Calculated properties

compound & symmetry & case & method & remark & E_vac − E_CBM [eV] \\
\hline
monoclinic Hg₃ZrSe₂Br₆ & No. 14 & (001) face, 6.8 Å thick & DFT (PBEsol) & - & 3.93 \\
CaIrO3-type NaCoF₃ & - & (110) face, 5.7 Å thick & hybrid DFT (HSE06) & - & 2.23 \\
monoclinic MgY₂Te₄ & No. 12 & (110) face, 12.2 Å thick & r2SCAN+D3(BJ)+SOC & - & 3.79 \\
tetragonal LiNbWO₆ & No. 113 & (100) face, 4.7 Å thick & hybrid DFT (HSE06) & - & 3.74 \\
trigonal Cs₂ScCoBr₆ & No. 164 & (101̄0) face, 19.7 Å thick & DFT (PBEsol) & - & 2.43 \\
Hf₂PtSe₄Te₂ & - & two-dimensional crystal & mTASK & doubtful & 4.25 \\
orthorhombic Sc₃GaAlN₅ & No. 44 & (010) face, 8.8 Å thick & SCAN+rVV10 & - & 2.99 \\
orthorhombic MgZnS₂ & No. 31 & (110) face, 10.1 Å thick & hybrid DFT (HSE06) & - & 2.97 \\
tetragonal CaCu₂GeSe₄ & No. 121 & (100) face, 6.1 Å thick & hybrid DFT (HSE06) & - & 3.59 \\
CaSn₂Te₃ & - & (001)-oriented film, around 13 Å thick, {110} surface in the parent cubic setting, substitutional S on the outermost Te sites & HISS & - & 4.23 \\
monoclinic Sn₂GeSi₂ & No. 12 & (110) face, H-terminated 8.2 Å slab & DFT (PBEsol) & - & 3.42 \\
monoclinic RhSbS₃ & No. 11 & two-dimensional crystal, number of layers: 1 & HISS & - & 4.41 \\
orthorhombic KInS & No. 63 & (001) face, 15.0 Å thick & DFT (r2SCAN) & - & 2.84 \\
tetragonal Cd₂OSe & No. 122 & (110) face, 3.9 Å thick & DFT (r2SCAN) & - & 3.93 \\
monoclinic AuTlBr₄ & No. 12 & two-dimensional crystal, number of layers: 1 & DFT (r2SCAN) & - & 5.62 \\
TiMnO4 & I-4m2 & (100) surface, 7.4 Å film & hybrid DFT (HSE06) & - & 5.76 \\
tetragonal lanthanum tantalate (LaTaO₄) & No. 88 & (001) face, 11.5 Å thick & DFT (PBEsol) & - & 2.67 \\
orthorhombic AuGaSe₂ & No. 33 & (010) face, 8.5 Å thick & hybrid DFT (HSE06) & - & 3.38 \\
monoclinic Sr₄BiBr₅ & No. 12 & (100) face, 9.2 Å thick & r2SCAN+D4 & - & 1.74 \\
tetragonal In₂PBi & No. 122 & (110) face, 6.7 Å thick & DFT-LDA & - & 4.71 \\
SrScCuTe3 & P21/m & (010) surface, 10.5 Å film & DFT (r2SCAN) & - & 3.95 \\
monoclinic Zn₅S₂SeTe₂ & No. 8 & (010) face, 6.0 Å thick & HSE12 & doubtful: the step to a band edge, which was taken from another method's bands, may not hold here & 3.24 \\
trigonal In₄NP₃ & No. 156 & (112̄0) face, 10.0 Å thick & HISS & - & 4.25 \\
hexagonal ZnMoN₂ & No. 186 & (112̄0) face, 5.8 Å thick & DFT (r2SCAN) & - & 3.72 \\
tetragonal Ga₃Al₂As₅ & No. 119 & (100) face, 8.0 Å thick & DFT (PBEsol) & - & 4.18 \\
PoHgSe2 & C2/m & sheet, 4 layers & rVV10 & - & 4.82 \\
rhombohedral CuGeAsSe & No. 160 & (112̄0) face, 7.9 Å thick & BEEF-vdW & - & 4.90 \\
LiSrBi & Pnma & (100) surface, 8.1 Å film & HSEsol & - & 3.22 \\
Cd5S4Se & I-4 & (100) surface, 4.6 Å film & HISS+SOC & - & 4.15 \\
rhombohedral CsInBr₃ & No. 148 & (101̄0) face, 9.4 Å thick & DFT-LDA & - & 4.29 \\
Bi₅Sb₇ & - & (010)-oriented film, ~13 Å thick ({11-20} of the parent hexagonal lattice), outermost Sb replaced by P & DFT (r2SCAN) & - & 4.27 \\
triclinic InAlSe₂ & No. 2 & (010) face, 15.1 Å thick & TM & - & 4.05 \\